When In2ScCu3O6 (space group C2/m, #12) is calculated with AM05, the calculated band gap is 1.07 eV.

We ran DFT-r2SCAN on substitutional Co on the Cu site in CuAuSi (space group F-43m, #216) (1 in 8) and found that its a is 5.725 Å, its average bond length at the dopant site (4 nearest neighbors) is 2.385 Å and its relative change in volume per atom is -1.091 %.

We ran DFT-PBEsol on ordered W0.75Mo0.25GeSi (space group P4mm, #99) and found that its N(E) within ~0.4 eV of EF is 0.203 states/eV per atom.

We ran DFT-PBEsol on substitutional Sn on the In site in InPd2Np2 (space group P4/mbm, #127) (1 in 6) (remark: not the ground state) and found that its a is 7.488 Å, its unit-cell edge length c is 3.790 Å, its average bond length at the dopant site (4 nearest neighbors) is 2.948 Å and its relative change in volume per atom is 0.005 %.

When Cd substituting for Al in YRu3AlSn (space group P-6m2) (1 in 6) is calculated with DFT-r2SCAN, the substitution energy E_sub is 2.11 eV.

We ran TASK on the (110) surface of SrMg3Cu (space group P21/m) (8.1 Å film) and found that its electron work function is 2.72 eV.

We ran DFT-r2SCAN on substitutional Pd on the Cu site in CuAgScY (space group P4mm, #99) (1 in 8) and found that its a is 3.418 Å, its unit-cell edge length c is 6.962 Å, its average bond length at the dopant site (13 nearest neighbors) is 3.105 Å and its relative change in volume per atom is 0.324 %.

We ran DFT-PBEsol on a neutral Ga-on-Cu antisite in Ga2CuSc2 (space group P4/mbm, #127) (30-atom cell, from the pure elements) and found that its defect formation enthalpy ΔHf is -0.74 eV.

When substitutional Nb on the Au site in A15 AuTa3 (space group Pm-3n, #223) (6.25% Nb) is calculated with DFT-r2SCAN, the a is 5.214 Å, the average bond length at the dopant site (12 nearest neighbors) is 2.882 Å and the relative change in volume per atom is 0.313 %.

We ran N12 on substitutional Al on the Si site in Pd2La3Si2N3 (space group I4/mmm, #139) (1 in 10) (remark: doubtful: it includes the strain energy of another functional's geometry) and found that its substitution energy E_sub is 0.59 eV.

When Pt2Pd4LaSb (space group P-4m2, #115) is calculated with DFT-PBEsol, the average volume per atom is 17.0 Å³ per atom.

We ran rev-vdW-DF2 on the (110) surface of BaSr4Ca (space group P4/mmm) (13.3 Å film) (remark: doubtful: it includes the strain energy of another functional's geometry) and found that its surface energy per unit area is 0.42 J/m2.

We ran DFT-r2SCAN on AlN and found that its strong-absorption edge at α = 10 × 10⁴ cm⁻¹ is 6.219 eV, its reflectivity at 589 nm is 12.13 %, its n(589 nm) is 2.069, its extinction coefficient k at 589 nm is 0.000, its n(193 nm) is 2.759 and its extinction coefficient k at 193 nm is 0.176. Experimentally, it has a refractive index of 2.2 (wurtzite, 300 K).

When substitutional Al on the Ge site in CoGeO3 (space group C2/c, #15) (1 in 8) is calculated with DFT-r2SCAN, the total spin magnetic moment of the cell is 25 μ_B and the highest spin moment of any atom is 2.763 μ_B.

When PbZrCaSrO6 (space group R3, #146) is calculated with vdW-DF2, the average volume per atom is 15.2 Å³ per atom.

When an atomically thin sheet of CrSb3S8 (space group R-3m, #166) (1 layer) is calculated with DFT-r2SCAN (remark: doubtful: it includes the strain energy of another functional's geometry), the heat of formation is -0.37 eV atom⁻¹.

We ran r²SCAN+rVV10 on a neutral Cu interstitial defect in ZnMg2N2 (space group C2/m, #12) (40-atom cell, from the pure elements) and found that its defect formation enthalpy ΔHf is 2.07 eV.

We ran r²SCAN+D3(BJ) on substitutional Cr on the Pt site in PtBr2I2 (space group C2/m, #12) (1 in 5) (remark: doubtful: the moment doesn't fit the electron count, so bands are partly filled on this k-mesh) and found that its total spin magnetic moment of the cell is 2.59 μ_B and its highest spin moment of any atom is 2.970 μ_B.

When a neutral Cl vacancy (site 5 of 5) in La2Cl5At (space group Pm) (32-atom cell, from the pure elements) is calculated with DFT-r2SCAN, the defect formation enthalpy ΔHf is 4.24 eV.

We ran DFT-r2SCAN on substitutional vanadium on the Ti site in NbTi2Mg (space group P4/mmm, #123) (1 in 16) and found that its N(E) within ~0.4 eV of EF is 1.209 states/eV per atom.

When the (010) surface of MoZr3C2N2 (space group Cm, #8) (4.8 Å film) is calculated with r²SCAN+SOC, the N(E) within ~0.2 eV of EF is 0.408 states/eV per atom.

When V3Rh2Pt3 (space group Pm) is calculated with DFT-r2SCAN, the average volume per atom is 14.0 Å³ per atom.

We ran rVV10 on Sn2NbHfS8 (space group Pm, #6) and found that its average volume per atom is 22.7 Å³ per atom.

When substitutional Ga on the Si site (site 1 of 3) in Pt3Ti2ZrSi3 (space group P3m1, #156) (1 in 12) is calculated with DFT (LDA) (remark: doubtful: it includes the strain energy of another functional's geometry), the substitution energy E_sub is 0.97 eV.

We ran HSE06+D3(BJ) on the neutral Se vacancy (site 3 of 4) in TaZr2TiSe8 (space group C2/m, #12) (24-atom cell, from the pure elements) (remark: doubtful: it includes the strain energy of another functional's geometry) and found that its defect formation enthalpy ΔHf is 2.82 eV.

When a neutral Rb interstitial in Rb2GeF6 (space group P63mc) (36-atom cell, from the pure elements) is calculated with SevenNet-l3i5+D3(BJ) (machine-learned potential), the defect formation enthalpy ΔHf is -1.13 eV.

When the (10-10) surface of Ti3Zr3Ge2Si (space group P-62m, #189) (12.1 Å film) is calculated with DFT-HSE06, the N(E) within ~0.2 eV of EF is 0.526 states/eV per atom.

We ran HSE12s on the (010) surface of Fe5As (space group Cmmm, #65) (17.8 Å film) and found that its calculated band gap is 0.00 eV.

We ran OFR2 on substitutional Sb on the Nb site (site 1 of 2) in ordered NbW0.5Mo0.5S4 (space group Pm, #6) (1 in 4) and found that its N(E) within ~0.4 eV of EF is 0.370 states/eV per atom.

When Cl substituting for S (next to 2 Ta and 1 V) in Ta2MoVS8 (space group Pmm2) (12.5% Cl) is calculated with DFT-r2SCAN, the N(E) within ~0.4 eV of EF is 0.369 states/eV per atom, the spin polarisation near the Fermi level is -8.89 %, the total spin magnetic moment of the cell is 0.935 μ_B and the highest spin moment of any atom is 0.923 μ_B.

We ran DFT-r2SCAN on ReKF6 (space group Fm-3m, #225) and found that its N(E) within ~0.4 eV of EF is 0.524 states/eV per atom, its spin polarisation near the Fermi level is 100 % and its highest spin moment of any atom is 1.687 μ_B.

We ran DFT-r2SCAN on the (11-20) surface of Be2MgP2 (space group P-3m1, #164) (12.7 Å film) and found that its electron affinity χ is 3.71 eV.